Computed values

HSE06 predicts that a (010)-oriented InCuBa3 surface (C2/m, #12) (8.6 Å thick layer) has a theoretical band-gap energy of 0.0 eV. HSE06 predicts that Bi substituting for Si in LaW2Si2C (P4/mmm) (1 in 8) (remark: doubtful: it includes the strain energy of another functional's geometry) has a ΔE_sub of 2.2 eV. PBEsol+D3 predicts that a thin (110)-oriented layer of In2PSb (~9 Å thick) has a theoretical band-gap energy of 1.0 eV. LDA gives neutral zirconium on the silicon site (ZrSi) (14-fold site) in TiZrGeSi3 (C222_1, #20) (36-atom host supercell) a D(E) averaged from about 0.4 eV below to about 0.4 eV above EF of 0.428 states/eV per atom. r2SCAN+SOC predicts that a (10-11)-oriented Ga2InAu4 surface (R-3m, #166) (7.3 Å thick layer) has a D(E) averaged from about 0.2 eV below to about 0.2 eV above EF of 0.369 states/eV per atom. SevenNet-0 (machine-learned potential) gives La3N2S (P-3m1, #164) a formation energy from the elements of -1.7 eV/atom. PBEsol gives Mo2BaF8 (Immm, #71) (remark: not the ground state) a volume of 15 Å^3/atom. r2SCAN gives a (100)-oriented B5N4P surface (I-4, #82) (6.0 Å thick layer) an electron affinity χ of 3.9 eV. vdW-DF3-opt1 predicts that a (001)-oriented CuNiZr2 surface (P2_1/m, #11) (17.8 Å thick layer) has a D(E) averaged from about 0.2 eV below to about 0.2 eV above EF of 0.979 states/eV per atom. HSE06 predicts that a (001)-oriented MnCu4Se4 surface (I-42m, #121) (16.7 Å thick layer) has a theoretical band-gap energy of 0.0 eV. LDA gives LiVSe2 (R3m) (remark: doubtful) a mean clamped-ion dielectric constant of 16.56 and a static refractive index n(0) averaged over directions of 4.070. HSE06+D3(BJ) gives Ga3AlTeS2Se (Cm, #8) a theoretical band-gap energy of 1.8 eV. PBEsol predicts that a (100)-oriented GaIn2P2As surface (I-4m2, #119) (4.1 Å thick layer) has a theoretical minimum direct band gap of 1.168 eV. r2SCAN gives a neutral missing nickel atom (VNi) (10-fold site) in Ni12Ti (I4/mmm, #139) (titanium-rich, 26 atoms/cell) (remark: doubtful) an E_form of 1.0 eV. mBEEF gives a neutral missing aluminum atom (VAl) in Al2Ga8Zn (P4/mmm, #123) (33-atom host supercell) a D(E) averaged from about 0.4 eV below to about 0.4 eV above EF of 0.375 states/eV per atom. r2SCAN gives V5CAs3 (P6_3/mcm, #193) a unit-cell parameter a of 7.103 Å and a unit-cell parameter c of 5.231 Å. rSCAN predicts that Cs3H2F (I4/mmm) (remark: doubtful: it includes the strain energy of another functional's geometry) has a formation energy from the elements of -1.1 eV/atom. HISS predicts that a (100)-oriented WFr2OCl5 surface (I4mm, #107) (10.7 Å thick layer) has a theoretical band-gap energy of 0.0 eV. HSE06 gives a neutral tellurium interstitial (Te_i) in Pb7Se4Te3 (Cm, #8) (42-atom host supercell) a theoretical largest energy gap near the Fermi level of 0.760 eV and a theoretical electronic gap between occupied and empty levels of 0.760 eV. r2SCAN predicts that a (001)-oriented Ni5Pd2Co surface (Immm, #71) (22.5 Å thick layer) has a surface energy σ of 2.1 J m⁻². PBEsol predicts that Fe2PtNi (I4/mmm) has a D(E) averaged from about 0.2 eV below to about 0.2 eV above EF of 0.627 states/eV per atom, a mean carrier speed at the Fermi energy of 4.304 10⁵ m/s, a spin polarization ratio near the Fermi energy of -35.11 %, a GH of 100.7 GPa, an E_VRH of 262.5 GPa and a c11 of 292.1 GPa. HSE06 predicts that a (100)-oriented Ga2IrTi5 surface (I4/mmm, #139) (4.5 Å thick layer) has a WF of 4.7 eV. PBEsol predicts that a thin (110)-oriented layer of ZnCu2Au (thickness ≈ 9 Å, indexed as {101} in the underlying tetragonal cell, Ag substituted for the outermost Au) (remark: doubtful) has a D(E) averaged from about 0.2 eV below to about 0.2 eV above EF of 0.312 states/eV per atom. vdW-DF2 predicts that a (10-10)-oriented Al7Zn2 surface (P-31m, #162) (16.9 Å thick layer) (remark: doubtful) has a D(E) averaged from about 0.2 eV below to about 0.2 eV above EF of 0.382 states/eV per atom. PBEsol predicts that neutral scandium on the platinum site (ScPt) in ZnPt2Sc (P6_3/mmc, #194) (supercell size: 32 atoms, reference: pure elements) has an E_form of 0.7 eV. PBEsol predicts that the (11-20) surface of InGa3BP5 (R3m) (3.8 Å film) has a surface energy σ of 0.5 J m⁻². LDA gives a (100)-oriented ZnHgSeTe surface (Pmn2_1, #31) (8.5 Å thick layer) an ionization energy of 5.3 eV. HSEsol predicts that the (110) surface of BaSr3Zn2 (C2/m) (4.3 Å film) has a D(E) averaged from about 0.2 eV below to about 0.2 eV above EF of 0.988 states/eV per atom. HSEsol predicts that Co5RhMo2 (Amm2, #38) has a maximum site-projected spin moment of 1.681 Bohr magnetons. HSE06 predicts that HfBaAs2O8 (C2/m, #12) has a mass density of 5.094 g/cc, a mean nearest-neighbor separation of 1.800 Å, a unit-cell parameter a of 8.728 Å, a b of 5.563 Å, a unit-cell parameter c of 7.980 Å and a ∠(a, c) of the conventional cell of 92.67 °. r2SCAN+SOC predicts that a (100)-oriented Pt2LaMg2 surface (I4/mmm, #139) (8.1 Å thick layer) (remark: doubtful: it includes the strain energy of another functional's geometry) has a surface energy σ of 1.2 J m⁻². r2SCAN+rVV10 gives a neutral missing titanium atom (VTi) in TiWO4 (P2_1, #4) (supercell size: 24 atoms, reference: pure elements) an E_form of 4.6 eV.